Simulation summary

tetragonal Al2 As6 Ga1 In3 (P-4m2, no. 115)
functional: DFT (r2SCAN)
calculated density: 4.980 g cm⁻³
avg. NN distance r_NN: 2.515 angstrom
a-axis lattice constant: 4.159 angstrom
lattice constant c: 17.69 angstrom
mean bond length between the As site and its 4 nearest neighbours: 2.551 angstrom

rhombohedral ordered In0.6Ga0.2Al0.2P (R3m, no. 160)
functional: OFR2
CBM effective mass: 0.11 mₑ

Na2YSbTe4 (P2/m)
functional: DFT (r2SCAN)
lowest zone-centre optic mode frequency (negative when imaginary): 43.06 1/cm
average ε_∞: 9.462
zero-frequency electronic refractive index (directional average): 3.076

monoclinic Al1 Cl1 S1 (P2_1/m, no. 11)
functional: HSE06+D3
remark: without LO-TO splitting
top zone-centre optical mode: 601 1/cm